With r2SCAN+D3(BJ)-ATM, we obtain for La$_{2}$Hf$_{2}$O$_{7}$ in C2/m a highest Γ-point phonon frequency of the simulation cell of 801.9 cm-1.
Calculations on Hg$_{3}$Mg$_{3}$ZnSe$_{7}$ in R3 with HSE06 hybrid DFT yield a highest Γ-point phonon frequency of the simulation cell of 282.7 cm-1 and a formation energy referenced to the R3 phases of Hg$_{3}$Zn$_{4}$Se$_{7}$ and Hg$_{3}$Mg$_{4}$Se$_{7}$ of 1.545 meV per atom.